Relaxed structures from a DFT study of these cases:
- a 2-atom Zn cluster on bare GaAs(110)
- a single Zn adatom on bare GaAs(110)
- a 3-atom Zn cluster on bare GaAs(110)
- a 4-atom Zn cluster on bare GaAs(110)
- a 5-atom Zn cluster on bare GaAs(110)
- a 6-atom Zn cluster on bare GaAs(110)

They can include metastable forms and reference structures, such as a clean host or a free molecule. Learned potentials proposed many of the starting structures, and made any amorphous part.

A slab (As30Ga30Zn), relaxed in r2SCAN+rVV10 with the first 24 atoms held:
61
Lattice="11.9803 0 0 0 11.2952 0 0 0 27" pbc="T T F"
As 1.997 1.584 2
As 5.99 1.584 2
As 9.984 1.584 2
As 1.997 7.231 2
As 5.99 7.231 2
As 9.984 7.231 2
Ga 0 0.396 2.671
Ga 3.993 0.396 2.671
Ga 7.987 0.396 2.671
Ga 0 6.044 2.671
Ga 3.993 6.044 2.671
Ga 7.987 6.044 2.671
Ga 1.997 2.787 4.159
Ga 5.99 2.787 4.159
Ga 9.984 2.787 4.159
As 0 4.21 4.238
As 3.993 4.21 4.238
As 7.987 4.21 4.238
Ga 1.997 8.434 4.159
Ga 5.99 8.434 4.159
Ga 9.984 8.434 4.159
As 0 9.858 4.238
As 3.993 9.858 4.238
As 7.987 9.858 4.238
As 2.001 1.419 6.228
As 5.996 1.405 6.214
As 9.996 1.428 6.237
Ga -0.001 5.649 6.237
Ga 7.993 5.649 6.237
Ga 3.995 5.681 6.202
As 1.988 7.088 6.236
As 6.006 7.091 6.233
As 9.984 7.096 6.247
Ga 0.009 11.277 6.246
Ga 3.991 11.274 6.237
Ga 8.002 11.287 6.237
Ga 5.949 2.834 8.208
As 0.012 4.218 8.238
As 7.98 4.222 8.244
As 3.99 4.291 8.172
As 3.989 9.79 8.207
Ga 2.037 2.826 8.255
Ga 9.985 2.815 8.283
Ga 9.987 8.458 8.331
As 0.029 9.85 8.256
As 7.963 9.88 8.253
Ga 2.004 8.347 8.374
Ga 5.995 8.376 8.354
Ga 3.921 0.324 9.738
Ga 8.045 0.43 9.81
Ga 11.966 0.419 9.792
Ga 0.021 6.044 9.831
Ga 7.979 6.063 9.824
Ga 4.015 5.724 10.196
As 5.911 1.546 10.373
As 2.021 1.611 10.438
As 9.997 1.654 10.485
As 2.035 7.158 10.52
As 5.976 7.198 10.495
As 9.993 7.232 10.469
Zn 4.476 3.549 11.209

A slab (As30Ga30Zn), relaxed in r2SCAN+rVV10 with the first 24 atoms held:
61
Lattice="11.9803 0 0 0 11.2952 0 0 0 27" pbc="T T F"
As 1.997 1.584 2
As 5.99 1.584 2
As 9.984 1.584 2
As 1.997 7.231 2
As 5.99 7.231 2
As 9.984 7.231 2
Ga 0 0.396 2.671
Ga 3.993 0.396 2.671
Ga 7.987 0.396 2.671
Ga 0 6.044 2.671
Ga 3.993 6.044 2.671
Ga 7.987 6.044 2.671
Ga 1.997 2.787 4.159
Ga 5.99 2.787 4.159
Ga 9.984 2.787 4.159
As 0 4.21 4.238
As 3.993 4.21 4.238
As 7.987 4.21 4.238
Ga 1.997 8.434 4.159
Ga 5.99 8.434 4.159
Ga 9.984 8.434 4.159
As 0 9.858 4.238
As 3.993 9.858 4.238
As 7.987 9.858 4.238
As 1.995 1.403 6.211
As 5.991 1.422 6.228
As 9.974 1.429 6.237
Ga -0.001 5.649 6.238
Ga 7.992 5.648 6.237
Ga 3.997 5.679 6.204
As 1.988 7.091 6.233
As 6.003 7.087 6.235
As 9.987 7.094 6.245
Ga 4.003 11.275 6.235
Ga 7.98 11.277 6.245
Ga 11.967 11.288 6.235
Ga 2.043 2.834 8.199
As 0.011 4.22 8.244
As 7.978 4.22 8.238
As 4.002 4.288 8.176
As 4.002 9.795 8.209
As 0.022 9.873 8.246
Ga 5.955 2.824 8.258
Ga 9.984 2.815 8.283
Ga 9.981 8.456 8.327
As 7.959 9.85 8.256
Ga 5.983 8.347 8.373
Ga 1.996 8.381 8.351
Ga 4.08 0.327 9.743
Ga 7.999 0.416 9.793
Ga 11.912 0.419 9.804
Ga 7.957 6.044 9.835
Ga 0 6.069 9.821
Ga 3.956 5.728 10.201
As 2.072 1.532 10.359
As 5.978 1.612 10.444
As 9.968 1.648 10.485
As 1.998 7.213 10.491
As 5.944 7.156 10.526
As 9.967 7.233 10.468
Zn 3.382 3.579 11.223

A slab (As30Ga30Zn), relaxed in r2SCAN+rVV10 with the first 24 atoms held:
61
Lattice="11.9803 0 0 0 11.2952 0 0 0 27" pbc="T T F"
As 1.997 1.584 2
As 5.99 1.584 2
As 9.984 1.584 2
As 1.997 7.231 2
As 5.99 7.231 2
As 9.984 7.231 2
Ga 0 0.396 2.671
Ga 3.993 0.396 2.671
Ga 7.987 0.396 2.671
Ga 0 6.044 2.671
Ga 3.993 6.044 2.671
Ga 7.987 6.044 2.671
Ga 1.997 2.787 4.159
Ga 5.99 2.787 4.159
Ga 9.984 2.787 4.159
As 0 4.21 4.238
As 3.993 4.21 4.238
As 7.987 4.21 4.238
Ga 1.997 8.434 4.159
Ga 5.99 8.434 4.159
Ga 9.984 8.434 4.159
As 0 9.858 4.238
As 3.993 9.858 4.238
As 7.987 9.858 4.238
Ga 0.007 0 6.237
Ga 3.995 0.001 6.238
Ga 7.992 0.032 6.205
As 2.001 1.446 6.245
As 5.984 1.443 6.233
As 9.999 1.44 6.235
Ga 3.982 5.639 6.236
Ga 7.999 5.628 6.236
Ga 11.976 5.629 6.245
As 1.99 7.076 6.237
As 5.991 7.051 6.213
As 9.987 7.069 6.228
As 7.996 4.149 8.209
As 4.016 4.222 8.245
Ga 6.036 8.479 8.205
As 4.005 9.867 8.243
As 7.997 9.934 8.175
As 11.973 9.868 8.238
Ga 1.996 2.807 8.327
As 11.954 4.206 8.256
Ga 1.998 8.462 8.284
Ga 9.951 8.471 8.26
Ga 5.991 2.733 8.35
Ga 9.98 2.703 8.371
Ga 8.067 5.976 9.745
Ga 3.994 0.419 9.82
Ga 11.953 0.397 9.834
Ga 0.011 6.067 9.794
Ga 3.928 6.065 9.805
Ga 7.953 0.085 10.19
As 6.061 7.184 10.366
As 9.969 7.261 10.445
As 9.94 1.51 10.524
As 1.982 1.585 10.469
As 5.995 1.563 10.489
As 1.982 7.296 10.484
Zn 7.402 9.232 11.234

A slab (As30Ga30Zn), relaxed in PBEsol with the first 24 atoms held:
61
Lattice="11.9803 0 0 0 11.2952 0 0 0 27" pbc="T T F"
As 1.997 1.584 2
As 5.99 1.584 2
As 9.984 1.584 2
As 1.997 7.231 2
As 5.99 7.231 2
As 9.984 7.231 2
Ga 0 0.396 2.671
Ga 3.993 0.396 2.671
Ga 7.987 0.396 2.671
Ga 0 6.044 2.671
Ga 3.993 6.044 2.671
Ga 7.987 6.044 2.671
Ga 1.997 2.787 4.159
Ga 5.99 2.787 4.159
Ga 9.984 2.787 4.159
As 0 4.21 4.238
As 3.993 4.21 4.238
As 7.987 4.21 4.238
Ga 1.997 8.434 4.159
Ga 5.99 8.434 4.159
Ga 9.984 8.434 4.159
As 0 9.858 4.238
As 3.993 9.858 4.238
As 7.987 9.858 4.238
As 1.996 1.409 6.217
As 5.992 1.426 6.231
As 9.975 1.434 6.24
Ga 3.997 5.688 6.199
Ga 7.994 5.65 6.239
Ga 11.979 5.65 6.242
As 1.986 7.098 6.239
As 6.007 7.094 6.24
Ga 4.002 11.278 6.239
Ga 7.981 11.28 6.249
Ga 11.968 11.291 6.239
As 9.987 7.101 6.251
Ga 2.047 2.828 8.22
As 0.013 4.219 8.248
As 7.976 4.22 8.243
As 4.003 4.296 8.175
As 4.002 9.79 8.213
Ga 5.952 2.821 8.268
Ga 9.984 2.812 8.293
Ga 9.982 8.457 8.339
As 0.025 9.872 8.253
As 7.958 9.857 8.265
Ga 5.99 8.345 8.384
Ga 1.995 8.372 8.369
Ga 4.074 0.337 9.738
Ga 7.993 0.441 9.792
Ga 11.905 0.437 9.799
Ga 0.003 6.075 9.817
Ga 7.965 6.056 9.829
Ga 3.971 5.745 10.183
As 2.071 1.542 10.387
As 5.961 1.634 10.465
As 9.962 1.67 10.505
As 2.006 7.208 10.521
As 5.953 7.169 10.549
As 9.973 7.246 10.487
Zn 3.472 3.56 11.183

A slab (As30Ga30Zn), relaxed in rev-vdW-DF2 with the first 24 atoms held:
61
Lattice="11.9803 0 0 0 11.2952 0 0 0 27" pbc="T T F"
As 1.997 1.584 2
As 5.99 1.584 2
As 9.984 1.584 2
As 1.997 7.231 2
As 5.99 7.231 2
As 9.984 7.231 2
Ga 0 0.396 2.671
Ga 3.993 0.396 2.671
Ga 7.987 0.396 2.671
Ga 0 6.044 2.671
Ga 3.993 6.044 2.671
Ga 7.987 6.044 2.671
Ga 1.997 2.787 4.159
Ga 5.99 2.787 4.159
Ga 9.984 2.787 4.159
As 0 4.21 4.238
As 3.993 4.21 4.238
As 7.987 4.21 4.238
Ga 1.997 8.434 4.159
Ga 5.99 8.434 4.159
Ga 9.984 8.434 4.159
As 0 9.858 4.238
As 3.993 9.858 4.238
As 7.987 9.858 4.238
Ga 3.993 5.667 6.25
As 1.995 1.424 6.267
As 5.99 1.436 6.274
As 9.977 1.444 6.282
Ga 7.99 5.636 6.279
Ga 11.978 5.635 6.281
As 1.985 7.1 6.277
As 6.002 7.098 6.279
As 9.984 7.102 6.289
Ga 3.998 11.272 6.274
Ga 7.983 11.274 6.284
Ga 11.97 11.281 6.277
Ga 2.04 2.803 8.34
As 0.012 4.224 8.326
As 7.976 4.226 8.321
As 3.997 4.295 8.272
As 3.999 9.799 8.276
As 0.019 9.869 8.316
As 7.959 9.864 8.328
Ga 5.95 2.804 8.362
Ga 9.983 2.794 8.386
Ga 1.994 8.36 8.444
Ga 9.98 8.437 8.417
Ga 5.991 8.341 8.456
Ga 4.038 0.309 9.88
Ga 7.997 0.414 9.934
Ga 11.915 0.4 9.94
Ga 7.973 6.042 9.971
Ga 0.004 6.056 9.96
Ga 3.981 5.771 10.291
As 2.052 1.559 10.549
As 5.949 1.622 10.597
As 9.969 1.67 10.643
As 9.977 7.267 10.626
As 2.009 7.236 10.651
As 5.963 7.21 10.674
Zn 3.645 3.575 11.47

A slab (As30Ga30Zn2), relaxed in r2SCAN+rVV10 with the first 24 atoms held:
62
Lattice="11.9803 0 0 0 11.2952 0 0 0 27" pbc="T T F"
As 1.997 1.584 2
As 5.99 1.584 2
As 9.984 1.584 2
As 1.997 7.231 2
As 5.99 7.231 2
As 9.984 7.231 2
Ga 0 0.396 2.671
Ga 3.993 0.396 2.671
Ga 7.987 0.396 2.671
Ga 0 6.044 2.671
Ga 3.993 6.044 2.671
Ga 7.987 6.044 2.671
Ga 1.997 2.787 4.159
Ga 5.99 2.787 4.159
Ga 9.984 2.787 4.159
As 0 4.21 4.238
As 3.993 4.21 4.238
As 7.987 4.21 4.238
Ga 1.997 8.434 4.159
Ga 5.99 8.434 4.159
Ga 9.984 8.434 4.159
As 0 9.858 4.238
As 3.993 9.858 4.238
As 7.987 9.858 4.238
Ga 0.012 0.001 6.237
Ga 3.998 0.003 6.237
Ga 8 0.03 6.208
As 2.006 1.447 6.245
As 5.992 1.44 6.233
As 10.004 1.441 6.236
Ga 0 5.628 6.246
Ga 3.986 5.638 6.237
Ga 7.997 5.627 6.236
As 1.993 7.076 6.237
As 5.992 7.052 6.21
As 9.989 7.066 6.226
As 4.017 4.22 8.249
As 7.993 4.154 8.217
Ga 6.036 8.486 8.198
Ga 9.954 8.476 8.248
As 4.005 9.871 8.241
As 7.998 9.93 8.18
As 11.976 9.872 8.242
Ga 1.998 2.805 8.328
As 11.953 4.2 8.254
Ga 1.999 8.463 8.284
Ga 5.992 2.73 8.352
Ga 9.973 2.7 8.376
Ga 8.044 5.987 9.746
Ga 3.983 0.42 9.822
Ga 11.935 0.4 9.84
Ga 0.031 6.054 9.79
Ga 3.946 6.071 9.802
Ga 7.924 0.053 10.201
As 6.059 7.218 10.36
As 9.98 7.237 10.428
As 9.912 1.495 10.522
As 1.97 1.583 10.47
As 5.984 1.561 10.491
As 1.99 7.291 10.483
Zn 7.42 9.266 11.399
Zn 8.544 7.881 13.136

A slab (As30Ga30Zn2), relaxed in r2SCAN+rVV10 with the first 24 atoms held:
62
Lattice="11.9803 0 0 0 11.2952 0 0 0 27" pbc="T T F"
As 1.997 1.584 2
As 5.99 1.584 2
As 9.984 1.584 2
As 1.997 7.231 2
As 5.99 7.231 2
As 9.984 7.231 2
Ga 0 0.396 2.671
Ga 3.993 0.396 2.671
Ga 7.987 0.396 2.671
Ga 0 6.044 2.671
Ga 3.993 6.044 2.671
Ga 7.987 6.044 2.671
Ga 1.997 2.787 4.159
Ga 5.99 2.787 4.159
Ga 9.984 2.787 4.159
As 0 4.21 4.238
As 3.993 4.21 4.238
As 7.987 4.21 4.238
Ga 1.997 8.434 4.159
Ga 5.99 8.434 4.159
Ga 9.984 8.434 4.159
As 0 9.858 4.238
As 3.993 9.858 4.238
As 7.987 9.858 4.238
As 1.998 1.387 6.201
As 5.991 1.429 6.24
As 9.963 1.415 6.222
Ga 7.987 5.647 6.24
Ga 0.009 5.691 6.202
Ga 4.013 5.66 6.232
As 2.017 7.093 6.223
As 9.976 7.092 6.242
Ga 4.013 11.27 6.242
Ga 11.958 11.286 6.225
As 6.006 7.1 6.256
Ga 7.969 11.262 6.262
Ga 2.027 2.833 8.167
Ga 10.024 2.856 8.21
As 7.989 4.226 8.248
As 0.032 4.276 8.175
As 3.992 4.282 8.228
As 3.999 9.825 8.239
As 11.974 9.813 8.19
Ga 5.965 2.839 8.271
Ga 1.992 8.381 8.334
As 7.985 9.845 8.298
Ga 5.97 8.35 8.42
Ga 9.977 8.379 8.368
Ga 0.021 0.336 9.729
Ga 4.13 0.375 9.767
Ga 7.976 0.439 9.817
Ga 7.932 6.032 9.878
Ga 0.016 5.869 10.087
Ga 3.851 5.737 10.241
As 2.047 1.522 10.339
As 10.089 1.627 10.406
As 6.018 1.673 10.49
As 9.959 7.18 10.512
As 1.951 7.275 10.469
As 5.896 7.115 10.561
Zn 11.766 3.578 11.209
Zn 2.514 3.944 11.327

A slab (As30Ga30Zn2), relaxed in r2SCAN+rVV10 with the first 24 atoms held:
62
Lattice="11.9803 0 0 0 11.2952 0 0 0 27" pbc="T T F"
As 1.997 1.584 2
As 5.99 1.584 2
As 9.984 1.584 2
As 1.997 7.231 2
As 5.99 7.231 2
As 9.984 7.231 2
Ga 0 0.396 2.671
Ga 3.993 0.396 2.671
Ga 7.987 0.396 2.671
Ga 0 6.044 2.671
Ga 3.993 6.044 2.671
Ga 7.987 6.044 2.671
Ga 1.997 2.787 4.159
Ga 5.99 2.787 4.159
Ga 9.984 2.787 4.159
As 0 4.21 4.238
As 3.993 4.21 4.238
As 7.987 4.21 4.238
Ga 1.997 8.434 4.159
Ga 5.99 8.434 4.159
Ga 9.984 8.434 4.159
As 0 9.858 4.238
As 3.993 9.858 4.238
As 7.987 9.858 4.238
Ga 3.974 0.015 6.23
Ga 7.977 0.043 6.202
Ga 11.978 0.001 6.239
As 5.971 1.448 6.226
As 9.989 1.447 6.242
Ga 3.972 5.622 6.241
Ga 8.006 5.637 6.226
As 5.987 7.035 6.201
As 1.993 7.077 6.24
As 10.001 7.061 6.222
As 1.98 1.452 6.254
Ga 0.016 5.615 6.26
As 3.986 4.174 8.238
As 7.987 4.169 8.197
Ga 5.96 8.485 8.162
Ga 9.941 8.505 8.208
As 3.993 9.932 8.225
As 7.953 9.926 8.174
As 11.977 9.875 8.249
Ga 5.993 2.727 8.344
As 0 4.198 8.293
Ga 2.021 8.488 8.27
Ga 2.014 2.704 8.415
Ga 9.987 2.734 8.368
Ga 7.973 5.987 9.738
Ga 3.853 6.016 9.767
Ga 0.015 6.085 9.812
Ga 0.049 0.389 9.877
Ga 7.971 0.208 10.102
Ga 4.128 0.096 10.239
As 5.934 7.166 10.334
As 9.887 7.274 10.408
As 10.004 1.536 10.51
As 6.036 1.62 10.48
As 1.969 7.32 10.488
As 2.084 1.473 10.557
Zn 8.258 9.249 11.218
Zn 5.372 9.527 11.3

A slab (As30Ga30Zn2), relaxed in r2SCAN+rVV10 with the first 24 atoms held:
62
Lattice="11.9803 0 0 0 11.2952 0 0 0 27" pbc="T T F"
As 1.997 1.584 2
As 5.99 1.584 2
As 9.984 1.584 2
As 1.997 7.231 2
As 5.99 7.231 2
As 9.984 7.231 2
Ga 0 0.396 2.671
Ga 3.993 0.396 2.671
Ga 7.987 0.396 2.671
Ga 0 6.044 2.671
Ga 3.993 6.044 2.671
Ga 7.987 6.044 2.671
Ga 1.997 2.787 4.159
Ga 5.99 2.787 4.159
Ga 9.984 2.787 4.159
As 0 4.21 4.238
As 3.993 4.21 4.238
As 7.987 4.21 4.238
Ga 1.997 8.434 4.159
Ga 5.99 8.434 4.159
Ga 9.984 8.434 4.159
As 0 9.858 4.238
As 3.993 9.858 4.238
As 7.987 9.858 4.238
As 1.985 1.406 6.21
As 5.98 1.422 6.228
As 9.964 1.427 6.237
Ga 7.989 5.648 6.24
Ga 11.977 5.647 6.237
Ga 3.997 5.672 6.212
As 1.987 7.087 6.232
As 5.998 7.087 6.238
As 9.986 7.091 6.242
Ga 3.991 11.276 6.234
Ga 7.969 11.274 6.246
Ga 11.959 11.289 6.235
Ga 2.042 2.842 8.195
Ga 5.951 2.836 8.247
As 0.006 4.223 8.245
As 7.977 4.221 8.244
As 3.997 4.291 8.195
As 3.99 9.796 8.209
As 7.951 9.825 8.242
Ga 9.983 2.814 8.283
Ga 1.983 8.381 8.347
Ga 9.982 8.452 8.323
As 0.016 9.882 8.251
Ga 5.962 8.333 8.386
Ga 4.056 0.328 9.746
Ga 8.041 0.38 9.776
Ga 11.942 0.429 9.814
Ga 7.931 6.048 9.842
Ga 11.962 6.072 9.822
Ga 3.905 5.689 10.234
As 2.076 1.576 10.361
As 6.011 1.563 10.415
As 9.979 1.641 10.483
As 5.905 7.137 10.535
As 1.976 7.223 10.489
As 9.946 7.236 10.466
Zn 3.354 3.627 11.445
Zn 4.671 2.19 12.992

A slab (As30Ga30Zn2), relaxed in r2SCAN+rVV10 with the first 24 atoms held:
62
Lattice="11.9803 0 0 0 11.2952 0 0 0 27" pbc="T T F"
As 1.997 1.584 2
As 5.99 1.584 2
As 9.984 1.584 2
As 1.997 7.231 2
As 5.99 7.231 2
As 9.984 7.231 2
Ga 0 0.396 2.671
Ga 3.993 0.396 2.671
Ga 7.987 0.396 2.671
Ga 0 6.044 2.671
Ga 3.993 6.044 2.671
Ga 7.987 6.044 2.671
Ga 1.997 2.787 4.159
Ga 5.99 2.787 4.159
Ga 9.984 2.787 4.159
As 0 4.21 4.238
As 3.993 4.21 4.238
As 7.987 4.21 4.238
Ga 1.997 8.434 4.159
Ga 5.99 8.434 4.159
Ga 9.984 8.434 4.159
As 0 9.858 4.238
As 3.993 9.858 4.238
As 7.987 9.858 4.238
Ga 0.007 0.002 6.238
Ga 3.996 0.001 6.237
Ga 7.997 0.026 6.21
As 2.005 1.444 6.241
As 5.987 1.441 6.232
As 9.997 1.441 6.238
Ga 3.977 5.642 6.234
Ga 7.989 5.628 6.235
Ga 11.97 5.627 6.244
As 1.984 7.077 6.237
As 5.984 7.053 6.21
As 9.979 7.067 6.226
As 4.016 4.231 8.245
As 7.99 4.157 8.216
As 11.952 4.181 8.242
Ga 6.038 8.488 8.196
Ga 9.952 8.483 8.241
As 4.004 9.873 8.244
As 7.995 9.932 8.186
As 11.975 9.87 8.242
Ga 5.985 2.737 8.345
Ga 1.999 2.804 8.322
Ga 2.001 8.463 8.284
Ga 9.962 2.691 8.384
Ga 3.98 0.428 9.82
Ga 11.929 0.403 9.838
Ga 0.06 6.031 9.773
Ga 8.055 5.985 9.753
Ga 3.96 6.074 9.806
Ga 7.903 0.043 10.217
As 6.069 7.227 10.365
As 10.015 7.218 10.414
As 9.902 1.491 10.529
As 1.964 1.589 10.465
As 5.976 1.576 10.486
As 1.999 7.286 10.482
Zn 7.35 9.281 11.445
Zn 8.698 7.838 12.971

A slab (As30Ga30Zn2), relaxed in r2SCAN+rVV10 with the first 24 atoms held:
62
Lattice="11.9803 0 0 0 11.2952 0 0 0 27" pbc="T T F"
As 1.997 1.584 2
As 5.99 1.584 2
As 9.984 1.584 2
As 1.997 7.231 2
As 5.99 7.231 2
As 9.984 7.231 2
Ga 0 0.396 2.671
Ga 3.993 0.396 2.671
Ga 7.987 0.396 2.671
Ga 0 6.044 2.671
Ga 3.993 6.044 2.671
Ga 7.987 6.044 2.671
Ga 1.997 2.787 4.159
Ga 5.99 2.787 4.159
Ga 9.984 2.787 4.159
As 0 4.21 4.238
As 3.993 4.21 4.238
As 7.987 4.21 4.238
Ga 1.997 8.434 4.159
Ga 5.99 8.434 4.159
Ga 9.984 8.434 4.159
As 0 9.858 4.238
As 3.993 9.858 4.238
As 7.987 9.858 4.238
As 1.993 1.423 6.236
As 5.985 1.411 6.218
As 9.983 1.41 6.217
Ga 3.985 5.65 6.237
Ga 0.004 5.651 6.236
Ga 7.984 5.685 6.199
As 1.995 7.102 6.25
As 5.974 7.09 6.235
As 9.995 7.09 6.235
Ga -0.001 11.277 6.245
Ga 3.989 11.278 6.244
Ga 7.984 11.273 6.235
Ga 6.032 2.834 8.221
Ga 9.94 2.834 8.22
As 4.002 4.22 8.238
As 11.971 4.219 8.236
As 7.986 4.286 8.164
As 7.986 9.784 8.204
Ga 1.997 2.815 8.278
Ga 1.998 8.465 8.338
As 4.024 9.87 8.266
As 11.949 9.864 8.263
Ga 5.991 8.356 8.368
Ga 9.979 8.355 8.369
Ga 7.987 0.323 9.727
Ga 0.029 0.43 9.809
Ga 3.968 0.433 9.814
Ga 4.012 6.05 9.83
Ga 11.966 6.051 9.827
Ga 7.99 5.689 10.193
As 6.058 1.598 10.399
As 9.92 1.595 10.396
As 1.997 1.658 10.485
As 1.999 7.227 10.47
As 6.026 7.162 10.509
As 9.954 7.163 10.511
Zn 7.993 3.523 11.375
Zn 7.991 2.152 13.491

A slab (As30Ga30Zn2), relaxed in PBEsol with the first 24 atoms held:
62
Lattice="11.9803 0 0 0 11.2952 0 0 0 27" pbc="T T F"
As 1.997 1.584 2
As 5.99 1.584 2
As 9.984 1.584 2
As 1.997 7.231 2
As 5.99 7.231 2
As 9.984 7.231 2
Ga 0 0.396 2.671
Ga 3.993 0.396 2.671
Ga 7.987 0.396 2.671
Ga 0 6.044 2.671
Ga 3.993 6.044 2.671
Ga 7.987 6.044 2.671
Ga 1.997 2.787 4.159
Ga 5.99 2.787 4.159
Ga 9.984 2.787 4.159
As 0 4.21 4.238
As 3.993 4.21 4.238
As 7.987 4.21 4.238
Ga 1.997 8.434 4.159
Ga 5.99 8.434 4.159
Ga 9.984 8.434 4.159
As 0 9.858 4.238
As 3.993 9.858 4.238
As 7.987 9.858 4.238
Ga 0.001 0.001 6.242
Ga 3.975 0.02 6.227
Ga 7.979 0.051 6.197
As 5.971 1.455 6.232
As 9.995 1.452 6.248
Ga 3.978 5.626 6.244
Ga 8.014 5.644 6.226
As 5.992 7.04 6.209
As 1.998 7.081 6.244
As 10.008 7.071 6.23
As 1.98 1.46 6.262
Ga 0.019 5.618 6.264
As 3.987 4.175 8.242
As 7.995 4.166 8.193
Ga 5.966 8.475 8.191
Ga 9.94 8.501 8.232
As 3.997 9.931 8.225
As 7.953 9.931 8.174
As 11.979 4.202 8.301
Ga 2.023 8.485 8.279
As 11.978 9.875 8.253
Ga 2.009 2.709 8.427
Ga 5.997 2.731 8.355
Ga 9.99 2.726 8.383
Ga 7.978 6.002 9.724
Ga 3.856 6.04 9.755
Ga 0.019 6.111 9.806
Ga 0.048 0.396 9.872
Ga 7.966 0.219 10.086
Ga 4.118 0.128 10.2
As 5.943 7.176 10.373
As 9.884 7.288 10.439
As 10 1.536 10.536
As 6.034 1.633 10.503
As 1.976 7.345 10.508
As 2.081 1.488 10.578
Zn 8.182 9.225 11.166
Zn 5.419 9.59 11.265

A slab (As30Ga30Zn2), relaxed in rev-vdW-DF2 with the first 24 atoms held:
62
Lattice="11.9803 0 0 0 11.2952 0 0 0 27" pbc="T T F"
As 1.997 1.584 2
As 5.99 1.584 2
As 9.984 1.584 2
As 1.997 7.231 2
As 5.99 7.231 2
As 9.984 7.231 2
Ga 0 0.396 2.671
Ga 3.993 0.396 2.671
Ga 7.987 0.396 2.671
Ga 0 6.044 2.671
Ga 3.993 6.044 2.671
Ga 7.987 6.044 2.671
Ga 1.997 2.787 4.159
Ga 5.99 2.787 4.159
Ga 9.984 2.787 4.159
As 0 4.21 4.238
As 3.993 4.21 4.238
As 7.987 4.21 4.238
Ga 1.997 8.434 4.159
Ga 5.99 8.434 4.159
Ga 9.984 8.434 4.159
As 0 9.858 4.238
As 3.993 9.858 4.238
As 7.987 9.858 4.238
Ga 7.982 0.014 6.257
As 5.978 1.449 6.267
As 9.993 1.447 6.282
As 1.983 1.451 6.292
Ga 0.017 5.623 6.292
Ga 3.979 5.627 6.275
Ga 8.01 5.643 6.261
As 1.999 7.099 6.285
As 5.992 7.064 6.259
As 10.002 7.092 6.278
Ga 0 11.278 6.282
Ga 3.98 11.292 6.274
As 0.007 4.206 8.342
As 3.987 4.169 8.286
As 7.993 4.174 8.254
Ga 5.969 8.457 8.311
Ga 9.937 8.482 8.347
As 3.998 9.936 8.322
As 7.953 9.936 8.292
As 11.977 9.881 8.336
Ga 5.999 2.714 8.422
Ga 9.994 2.726 8.44
Ga 2.022 8.467 8.379
Ga 2.005 2.698 8.48
Ga 3.868 5.985 9.887
Ga 8.002 5.969 9.87
Ga 0.018 6.065 9.941
Ga 0.036 0.391 10.006
Ga 7.977 0.257 10.2
Ga 4.094 0.172 10.303
As 5.943 7.145 10.516
As 6.026 1.673 10.631
As 1.987 7.318 10.64
As 9.912 7.281 10.592
As 2.059 1.548 10.699
As 10.003 1.599 10.653
Zn 8.166 9.31 11.504
Zn 5.136 9.516 11.559

A slab (As30Ga30Zn2), relaxed in PBEsol with the first 24 atoms held:
62
Lattice="11.9803 0 0 0 11.2952 0 0 0 27" pbc="T T F"
As 1.997 1.584 2
As 5.99 1.584 2
As 9.984 1.584 2
As 1.997 7.231 2
As 5.99 7.231 2
As 9.984 7.231 2
Ga 0 0.396 2.671
Ga 3.993 0.396 2.671
Ga 7.987 0.396 2.671
Ga 0 6.044 2.671
Ga 3.993 6.044 2.671
Ga 7.987 6.044 2.671
Ga 1.997 2.787 4.159
Ga 5.99 2.787 4.159
Ga 9.984 2.787 4.159
As 0 4.21 4.238
As 3.993 4.21 4.238
As 7.987 4.21 4.238
Ga 1.997 8.434 4.159
Ga 5.99 8.434 4.159
Ga 9.984 8.434 4.159
As 0 9.858 4.238
As 3.993 9.858 4.238
As 7.987 9.858 4.238
As 1.997 1.43 6.241
As 5.989 1.415 6.222
As 9.985 1.415 6.222
Ga 0.007 5.653 6.24
Ga 3.986 5.653 6.239
Ga 7.987 5.691 6.198
As 5.975 7.096 6.24
As 9.999 7.096 6.24
Ga 0.002 11.283 6.246
Ga 3.991 11.282 6.246
Ga 7.987 11.275 6.239
As 1.997 7.109 6.255
Ga 6.033 2.828 8.234
Ga 9.94 2.828 8.234
As 4.004 4.22 8.241
As 11.97 4.22 8.242
As 7.987 4.287 8.165
As 7.987 9.783 8.211
Ga 1.996 2.812 8.29
Ga 1.996 8.468 8.347
As 4.026 9.871 8.269
As 11.948 9.871 8.269
Ga 5.99 8.353 8.38
Ga 9.983 8.354 8.379
Ga 7.986 0.337 9.725
Ga 0.025 0.453 9.804
Ga 3.968 0.453 9.804
Ga 4.006 6.064 9.822
Ga 11.967 6.064 9.822
Ga 7.986 5.711 10.174
As 6.06 1.613 10.424
As 9.912 1.613 10.424
As 1.996 1.672 10.504
As 1.996 7.244 10.488
As 6.02 7.173 10.533
As 9.952 7.173 10.532
Zn 7.989 3.535 11.346
Zn 7.985 2.098 13.412
